First-principles data

1. V_O–N complex near the a-Al2O3/a-InGaZn4O7 interface, 0.1 Å into the amorphous Al2O3 from interface 1: HSE06 (remark: one site in one model; a metastable level; this method missed its lab check) transition level above valence band of amorphous InGaZn4O7 (0/-1) 1.39 eV
2. O-vacancy defect near the interface of an amorphous HfO2 film on amorphous InGaZn4O7, 2.9 Å into the amorphous InGaZn4O7 from interface 2, at a site bonded to 1 Ga + 3 Zn: HSE06 (remark: one site in one model; one charge is only metastable; the glass itself may hold the carrier; this method missed its lab check) transition level above valence band of amorphous InGaZn4O7 (+1/0) 2.78 eV, transition level below conduction band of amorphous InGaZn4O7 (+1/0) -0.31 eV, transition level above valence band of amorphous HfO2 (+1/0) 2.81 eV, transition level below conduction band of amorphous HfO2 (+1/0) 2.75 eV